Calculated properties

With transition-state theory on r²SCAN+rVV10, we obtain for MoCl5 adsorbed on a full inhibitor layer of 1,2,4-triazole (bound by triazole + NH2* → C2H2N3* + NH3; 3.4 per nm²), less one molecule per cell, on non-crystalline Si3N4 with 4.3 surface NH2 and 4.3 surface NH per square nanometer (lateral cell area: 1.16 nm²) (remark: not checked against measurements; one patch of a glass that a learned potential made; the slab has a lower form; with estimated vibrations) an activation energy for molecular desorption from the Arrhenius equation at 400 °C of 1.59 eV, a log10(A_des / s⁻¹) for molecular desorption at 400 °C of 18.2, a decadic logarithm of the molecular desorption rate constant in s⁻¹ at 250 °C of 2.8, a decadic logarithm of the molecular desorption rate constant in s⁻¹ at 400 °C of 6.2 and a decadic logarithm of the molecular desorption rate constant in s⁻¹ at 550 °C of 8.4.

Calculations on tetrakis(tert-butoxo)hafnium adsorbed on AlN(0001), with NH2 on three in four of the top Al atoms and NH3 on the rest (1.00 nm² cell) with transition-state theory on ωB97M-V//r²SCAN+rVV10 (remark: not checked against measurements; crowded by its periodic images; the polar slab has an unscreened field) yield an activation energy for molecular desorption from the Arrhenius equation at 250 °C of 1.18 eV, a decadic logarithm of the molecular desorption rate constant in s⁻¹ at 150 °C of 5.3, a decadic logarithm of the molecular desorption rate constant in s⁻¹ at 250 °C of 8.0, a decadic logarithm of the molecular desorption rate constant in s⁻¹ at 350 °C of 9.8 and a decadic logarithm of the molecular desorption rate constant in s⁻¹ at 450 °C of 11.1.

Calculations on HfCl4 adsorbed on a full inhibitor layer of HCOOH (bound by HCOOH → CHO2* + ½ H2; 7.6 per nm²), less one molecule per cell, on bare Ru(0001) slab (lateral cell area: 1.57 nm²) with transition-state theory on r²SCAN+rVV10 (remark: not checked against measurements; the inhibitors move aside, over an unknown barrier; with estimated vibrations) yield an activation energy for molecular desorption from the Arrhenius equation at 250 °C of 2.00 eV, a log10(A_des / s⁻¹) for molecular desorption at 250 °C of 17.0, a decadic logarithm of the molecular desorption rate constant in s⁻¹ at 150 °C of -6.9, a decadic logarithm of the molecular desorption rate constant in s⁻¹ at 250 °C of -2.3 and a decadic logarithm of the molecular desorption rate constant in s⁻¹ at 350 °C of 0.8.

With transition-state theory on rev-vdW-DF2//r²SCAN+rVV10, we obtain for chlorotrimethylsilane adsorbed on bare TiN(100) (1.16 nm² cell) (remark: not checked against measurements; its electronic state is in doubt) an activation energy for molecular desorption from the Arrhenius equation at 250 °C of 0.48 eV, a decadic logarithm of the molecular desorption rate constant in s⁻¹ at 150 °C of 10.5, a decadic logarithm of the molecular desorption rate constant in s⁻¹ at 250 °C of 11.6, a decadic logarithm of the molecular desorption rate constant in s⁻¹ at 350 °C of 12.3 and a decadic logarithm of the molecular desorption rate constant in s⁻¹ at 450 °C of 12.8.

With transition-state theory on HSE06-D3(BJ)//r²SCAN+rVV10, we obtain for H2O adsorbed on a full inhibitor layer of aniline (bound by aniline + OH* → C6H6N* + H2O; 4.5 per nm²) on OH-terminated amorphous Al2O3 (7.2 OH nm⁻²) (lateral cell area: 1.11 nm²) (remark: r2SCAN+rVV10 missed its lab check on layers' densities and losses; one patch of a glass that a learned potential made; the slab has a lower form) an activation energy for molecular desorption from the Arrhenius equation at 250 °C of 0.76 eV, a decadic logarithm of the molecular desorption rate constant in s⁻¹ at 150 °C of 7.9, a decadic logarithm of the molecular desorption rate constant in s⁻¹ at 250 °C of 9.6, a decadic logarithm of the molecular desorption rate constant in s⁻¹ at 350 °C of 10.8 and a decadic logarithm of the molecular desorption rate constant in s⁻¹ at 450 °C of 11.6.

With transition-state theory on rev-vdW-DF2//r²SCAN+rVV10, we obtain for HfCl4 adsorbed on a full inhibitor layer of iodoethane (bound by EtI → C2H5* + I*; 1.7 per nm²) on OH-terminated amorphous HfO2 (6.7 OH nm⁻²) (lateral cell area: 1.19 nm²) (remark: not checked against measurements; one patch of a glass that a learned potential made; with estimated vibrations) an activation energy for molecular desorption from the Arrhenius equation at 250 °C of 1.37 eV, a decadic logarithm of the molecular desorption rate constant in s⁻¹ at 150 °C of 1.9, a decadic logarithm of the molecular desorption rate constant in s⁻¹ at 250 °C of 5.0 and a decadic logarithm of the molecular desorption rate constant in s⁻¹ at 350 °C of 7.1.

With transition-state theory on rev-vdW-DF2//r²SCAN+rVV10, we obtain for HfCl4 adsorbed on a full inhibitor layer of benzotriazole (bound by benzotriazole + OH* → C6H4N3* + H2O; 2.1 per nm²), less one molecule per cell, on amorphous SiO2 with 4.1 OH per nm² (1.45 nm² cell) (remark: not checked against measurements; one patch of a glass that a learned potential made; the reference layer relaxed to a lower form; the slab has a lower form; with estimated vibrations) an activation energy for molecular desorption from the Arrhenius equation at 250 °C of 1.14 eV, a decadic logarithm of the molecular desorption rate constant in s⁻¹ at 150 °C of 3.5, a decadic logarithm of the molecular desorption rate constant in s⁻¹ at 250 °C of 6.1 and a decadic logarithm of the molecular desorption rate constant in s⁻¹ at 350 °C of 7.9.

Calculations on tetrakis(dimethylamido)molybdenum adsorbed on a full inhibitor layer of (dimethylamino)trimethylsilane (bound by SiMe3(NMe2) → SiC5H14N* + ½ H2; 2.0 per nm²), less one molecule per cell, on bare Mo(110) slab (lateral cell area: 1.54 nm²) with transition-state theory on r²SCAN+rVV10 (remark: not checked against measurements; with estimated vibrations) yield an activation energy for molecular desorption from the Arrhenius equation at 250 °C of 3.12 eV, a log10(A_des / s⁻¹) for molecular desorption at 250 °C of 22.3, a decadic logarithm of the molecular desorption rate constant in s⁻¹ at 150 °C of -14.8, a decadic logarithm of the molecular desorption rate constant in s⁻¹ at 250 °C of -7.7 and a decadic logarithm of the molecular desorption rate constant in s⁻¹ at 350 °C of -2.9.

Calculations on MoCl5 adsorbed on a full inhibitor layer of 3-hexyne (bound by hexyne → C6H9* + ½ H2; 2.7 per nm²), less one molecule per cell, on bare Cu(111) slab (lateral cell area: 1.48 nm²) with transition-state theory on r²SCAN+rVV10 (remark: not checked against measurements; the inhibitors move aside, over an unknown barrier; with estimated vibrations) yield an activation energy for molecular desorption from the Arrhenius equation at 400 °C of 3.65 eV, a log10(A_des / s⁻¹) for molecular desorption at 400 °C of 17.7, a decadic logarithm of the molecular desorption rate constant in s⁻¹ at 250 °C of -17.5, a decadic logarithm of the molecular desorption rate constant in s⁻¹ at 400 °C of -9.6 and a decadic logarithm of the molecular desorption rate constant in s⁻¹ at 550 °C of -4.7.

Calculations on HfCl4 adsorbed on a full inhibitor layer of 1-hexene (bound by BuCHCH2 → C6H11* + ½ H2; 3.4 per nm²) on bare W(110) slab (lateral cell area: 1.48 nm²) with transition-state theory on r²SCAN+rVV10 (remark: not checked against measurements; with estimated vibrations) yield an activation energy for molecular desorption from the Arrhenius equation at 250 °C of 0.41 eV, a log10(A_des / s⁻¹) for molecular desorption at 250 °C of 16.5, a decadic logarithm of the molecular desorption rate constant in s⁻¹ at 150 °C of 11.6 and a decadic logarithm of the molecular desorption rate constant in s⁻¹ at 250 °C of 12.5.